First-principles data

- amorphous In-Zn oxide (In:Zn = 1:2), Zn atom (bonded to 4 O at 1.91 to 2.16 Å), defect-free, quenched sample 1: r2SCAN with semicore states (remark: such values missed their lab check; a learned potential made the glass) C_Q (e²qQ/h) of ⁶⁷Zn -18.1 MHz
- amorphous In-Ga-Zn oxide (In:Ga:Zn = 1:3:2), Zn atom (bonded to 5 O; 3.95 Å from the defect) at an O vacancy (charge 0; the missing O was bonded to 2 In, 1 Ga and 1 Zn; nearest metals In at 1.4 Å, Ga at 1.6 Å, In at 2.5 Å, Zn at 2.6 Å and Ga at 3.7 Å): r²SCAN (remark: such values missed their lab check; a learned potential made the glass; the sign means little, as η is near 1) C_Q (e²qQ/h) of ⁶⁷Zn -8.0 MHz, asymmetry parameter η of the electric field gradient tensor 0.99
- amorphous multicomponent oxide with In, Ga and Zn cations in a mole ratio of 2:1:1, Zn atom (bonded to 5 O; 3.49 Å from the defect) at interstitial H (charge -1; as H on metal; nearest metals In at 1.8 Å, Ga at 2.6 Å, Zn at 2.7 Å, Zn at 2.7 Å and In at 2.7 Å): LAK on r2SCAN geometries (remark: such values missed their lab check; a learned potential made the glass; usually not the lowest form at this charge; includes a lasting rearrangement of the glass) C_Q (e²qQ/h) of ⁶⁷Zn 22.2 MHz
- amorphous In-Zn mixed oxide with a molar In-to-Zn ratio of 1:3, Zn atom (bonded to 5 O; 3.46 Å from the defect) at interstitial H (charge -1; as H on metal; nearest metals Zn at 1.7 Å, Zn at 1.8 Å, Zn at 2.5 Å, Zn at 2.6 Å and Zn at 3.0 Å): r²SCAN (remark: such values missed their lab check; a learned potential made the glass; usually not the lowest form at this charge; includes a lasting rearrangement of the glass) C_Q (e²qQ/h) of ⁶⁷Zn 28.7 MHz, asymmetry parameter η of the electric field gradient tensor 0.31
- amorphous In-Ga-Zn oxide (In:Ga:Zn = 4:2:3), Zn atom (bonded to 4 O at 1.91 to 2.12 Å), defect-free, quenched sample 5: r2SCAN with semicore states (remark: such values missed their lab check; a learned potential made the glass) C_Q (e²qQ/h) of ⁶⁷Zn 28.1 MHz
- amorphous InGaZnO4 of low density (4.75 g/cm³), Zn atom (bonded to 4 O at 1.90 to 2.02 Å), defect-free, quenched sample 2: r2SCAN with semicore states (remark: such values missed their lab check; a learned potential made the glass) C_Q (e²qQ/h) of ⁶⁷Zn 23.1 MHz
- amorphous Ga-Zn mixed oxide with a molar Ga-to-Zn ratio of 1:1, Zn atom (bonded to 4 O at 1.92 to 2.12 Å), pristine structure from quench run 2: HSE06 on r2SCAN geometries (remark: such values missed their lab check; a learned potential made the glass; the sign means little, as η is near 1) C_Q (e²qQ/h) of ⁶⁷Zn -24.0 MHz
- amorphous multicomponent oxide with In, Ga and Zn cations in a mole ratio of 5:1:6, Zn atom (bonded to 4 O; 2.89 Å from the defect) at an O vacancy (charge +2; the missing O was bonded to 1 In and 3 Zn; nearest metals Zn at 1.8 Å, Zn at 2.4 Å, Zn at 2.5 Å, Zn at 2.9 Å and In at 3.2 Å): HSE06 on r2SCAN geometries (remark: such values missed their lab check; a learned potential made the glass) C_Q (e²qQ/h) of ⁶⁷Zn -8.9 MHz